{"compound": "cubic tungsten", "space_group": "Pm3̄n", "system": "A15 crystal, shear plane (001), shear direction [110], cell otherwise free to relax", "method": "RPBE", "remark": "not checked against measurements; in r2SCAN an instability sets in before the peak", "engineering shear strain γm corresponding to the stress maximum [%]": 42}